crystal  symmetry  case  functional  remark  theoretical reference band gap, defect-free bulk [eV]
InSb  F$\bar{4}$3m, #216  (110) antiphase boundary, after sliding sideways from the ideal structure, under 3% tensile strain along the plane's normal, counting the work against that constant stress, repeated every 31 Å  HSE06 on r2SCAN geometries  not checked against measurements; the cell has little or no gap  0.054
InP  F$\bar{4}$3m, #216  (110) antiphase domain boundary with a lateral shift, after sliding sideways from the ideal structure, repeated every 30 Å  HSE06 on r2SCAN geometries  not checked against measurements  1.350
BN  P6$_3$mc, #186  IDB*-type inversion domain boundary on the (10$\bar{1}$0) plane, repeated every 31 Å  TASK on r2SCAN geometries  not checked against measurements  6.301